Crystal	Space group	System	lab value	Theory	Result
Mg₂IrAg	P6₃/mmc	-	-	r2SCAN	net magnetic moment μ 0.00 Bohr magnetons per atom
rutile OsO₂	-	-	-	HSE06	net magnetic moment μ 0.00 Bohr magnetons per atom
2H-AuAlO₂	-	(213̄0) facet	-	r2SCAN	surface energy γ 1.32 J/m²
W₃Be₄C₅	P6̄m2	(0001) facet	-	r2SCAN	surface energy γ 1.51 J/m²
CaAlO(BO₃)	Pccn	-	-	r2SCAN	incompressibility 90 GPa
Ga₃GeSbAs₂	Imm2	(010) facet	-	r2SCAN+rVV10	surface energy γ 0.81 J/m²
CaMnSiS₄	I4̄	-	-	r2SCAN	maximum local magnetic moment 4.18 μ_B; saturation magnetization 0.00 T; energy change from FM to the most stable non-FM ordering -25.9 meV per magnetic atom
chalcopyrite BeSiN₂	-	-	BeSiN2 (wurtzite, P63mc): density 3.24 g/cm³ (calculated from lattice parameters, X-ray)	HSE06	theoretical E_g^dir 4.87 eV; density ρ 3.27 g/cc; energy above the lowest-energy combination of other phases -137 meV/atom
Na₃HTe	Pm3̄m	temperature: 300	-	Boltzmann equation in PET-MAD, on a structure that the potential relaxed and DFT didn't	fractional contribution of the wave-like channel to κ_ph at T = 300 K from the BTE using a machine-learning potential (MLP) 14.00 %; 4ph share of the total scattering rate of heat-carrying phonons at 300 K (phonon BTE with an ML potential) 17.0 %; mean free path above which phonons carry half of the heat at 300 K (Boltzmann transport, machine-learned potential) 4.3 nm; a-axis lattice thermal conductivity at 300 K (BTE, machine-learned potential) 1.33 W/m-K; bb component of the lattice thermal conductivity tensor at 300 K (BTE with MLIP force constants) 1.33 W/m-K; c-axis lattice thermal conductivity at 300 K from the Boltzmann transport equation with a machine-learned potential 1.33 W/m-K
Y₅Ir₂Si	I4/mcm	spin-orbit: if heavy	-	Ziman's formula (on r2SCAN's electron-phonon coupling, with PBEsol's spin-orbit correction)	temperature coefficient of the phonon-limited resistivity at 300 K (r2SCAN, with any spin-orbit correction) 0.348 % per K
Ra8Hg4Sn3Bi	Pm-3m	-	-	anisotropic Eliashberg theory in r2SCAN	superconducting transition temperature from anisotropic Eliashberg theory with the r2SCAN functional 0.0 K
Al3CrZr24N32	P-3m1	-	-	r2SCAN	middle principal plasma frequency normalised by the highest 1; total solar absorptance of a smooth, flat surface 61 %; T_vis (daylight, 200 nm thick film) 0.00 %; plasmonic quality factor −ε_1/ε_2 at 555 nm 0.00; optical reflectivity at a wavelength of 555 nm 33 %; absolute reflectance anisotropy between polarizations at 555 nm 8 points